At the HSE06 level, LaBO3 [R3m, rhombohedral] shows an enthalpy of formation of -3.14 eV atom⁻¹.
According to r2SCAN, Hf6V2Ge [Amm2] has a magnetic moment per atom of 0.00 μB per atom.
At the r2SCAN level, Li2SrIn2Ge2 [R-3m, rhombohedral] shows a magnetic moment per atom of 0.00 μB per atom.
At the r2SCAN+rVV10 level, AlSnO2 [P1, triclinic] shows a theoretical band gap E_g of 0.00 eV.
According to r2SCAN+rVV10, Ag2InAs [P21, monoclinic] has a calculated density of 7.51 g cm⁻³, an E_compound − E_competing phases of 59 meV/atom, a cohesive energy E_c of 3.13 eV atom⁻¹ and a density of states at the Fermi energy of 0.17 per eV per atom.
According to r2SCAN+rVV10, KZr3F13 [R-3m] has a magnetic moment per atom of 0.00 μB per atom.
According to r2SCAN+rVV10, ZnRh2SiS6 [P42/nmc, tetragonal] has a calculated density of 4.59 g cm⁻³, an E_compound − E_competing phases of 95 meV/atom and a cohesive energy E_c of 4.31 eV atom⁻¹.
According to r2SCAN, TbTiVN4 [R3m, rhombohedral] has an atomic volume of 12.5 Å3/atom.
At the r2SCAN+rVV10 level, Fe2SiO3Se [I4/mmm] shows a calculated density of 4.01 g cm⁻³, an E_compound − E_competing phases of 74 meV/atom and a cohesive energy E_c of 5.47 eV atom⁻¹.
At the r2SCAN level, Y2BeSi2 [Pmm2, orthorhombic] shows a maximum local magnetic moment of 0.13 Bohr magnetons, a volume magnetization μ_0M of 0.02 T, an absolute value of the spin polarization at E_F of 7 % and an energy of the lowest non-ferromagnetic order relative to the ferromagnetic state of 17 meV per magnetic atom.
According to r2SCAN+rVV10, Pt2ZrSe4 [P21/m, monoclinic] has an enthalpy of formation of -0.85 eV atom⁻¹.
According to r2SCAN+rVV10, Ag2Nb2S5 [Pmm2, orthorhombic] has a calculated density of 4.52 g cm⁻³, an E_compound − E_competing phases of 111 meV/atom, a cohesive energy E_c of 4.68 eV atom⁻¹ and a density of states at the Fermi energy of 0.36 per eV per atom.